DFT results

2H-Si0.5Ge0.5 / PET-OMAD-S (machine-learned potential) / shear modulus (Hill average) 47.13 GPa / Young's modulus (Hill average) 117.3 GPa / energy relative to the R-3m structure 1.32 meV/atom